DFT results

Sr-Pt-Tl compound SrPt₄Tl (space group F-43m, No. 216); r²SCAN; mean Bader effective charge QB of Sr 1.41 e; mean Bader effective charge QB of Pt -0.47 e; mean Bader effective charge QB of Tl 0.46 e
Ca-Zn-In compound CaZn₂In (space group Pmma, No. 51); r²SCAN; mean Bader effective charge QB of Ca 1.33 e; mean Bader effective charge QB of Zn -0.31 e; mean Bader effective charge QB of In -0.70 e
Ag-Zn-Ga compound AgZn₂Ga₃ (space group Fddd, No. 70); r²SCAN; mean Bader effective charge QB of Ag -0.31 e; mean Bader effective charge QB of Zn 0.12 e; mean Bader effective charge QB of Ga 0.02 e
Sb2TeI (space group R-3m); r²SCAN+rVV10; mean Bader effective charge QB of Sb 0.39 e; mean Bader effective charge QB of Te -0.38 e; mean Bader effective charge QB of I -0.39 e